Simulation summary

With DD-PBE0 + transition-state theory with r2SCAN prefactors, we obtain for V_O in a-InGaZnO₄ (cooling rate 3 K/ps) (averaged over sites) (remark: a learned potential made the glass; not checked against measurements) a log10 of the lowest-barrier hop's rate per second (charge +2, the vacancy moves, at 100 °C) of 3.5, a log10 of the lowest-barrier hop's rate per second (charge +2, the vacancy moves, at 250 °C) of 6.2 and a log10 of the lowest-barrier hop's rate per second (charge +2, the vacancy moves, at 400 °C) of 7.7. Calculations on an ordered monolayer of the phosphonic acid C12H27O3P (R-PO(OH)2 → RPO3H* + ½ H2, R = dodecyl) on clean molybdenum (110) surface with r2SCAN+rVV10 on rev-vdW-DF2 geometries (remark: this kind of calculation missed its lab check) yield a packing density with the lowest energy per molecule (out of 3.58, 4.09 and 4.77) of 4.77 molecules/nm².